First-principles data

Q: What does r²SCAN+rVV10 give for the (110) surface of (SF3)(BF4) in I-42m?
A: The ionization potential is 9.39 eV.

Q: What does DFT-r2SCAN give for Ba2CsO8TlV2(101) surface in P21, No. 4?
A: The ionization potential is 5.36 eV.

Task: estimate the DFT-r2SCAN result for the (010) surface of CdSbO2Br in Cmcm.
Answer: ionization potential 6.37 eV

Task: estimate the r²SCAN+rVV10 result for AuS2Tl(100) surface in I-42d, No. 122.
Answer: ionization potential 4.95 eV